First-principles data

Calculations on the gas-phase reaction ZnH(tBu) → ZnH + tBu with PBE0-D3(BJ) yield a Zn-L bond length in the reactant (L = leaving ligand, bound through C) of 1.963 angstrom, a total Mayer-Wiberg bond order to the leaving ligand of 0.47, a relaxed force constant of the bond that breaks of 202 N/m, a Bader charge of the leaving ligand in the reactant of -0.38 e and a D_e to unrelaxed fragments of 284 kJ mol⁻¹.
Calculations on the gas-phase reaction ZnMe(nPr) → ZnMe + nPr with PBE0-D3(BJ) yield a Zn-L bond length in the reactant (L = leaving ligand, bound through C) of 1.942 angstrom, a total Mayer-Wiberg bond order to the leaving ligand of 0.55, a relaxed force constant of the bond that breaks of 216 N/m, a Bader charge of the leaving ligand in the reactant of -0.39 e and a D_e to unrelaxed fragments of 325 kJ mol⁻¹.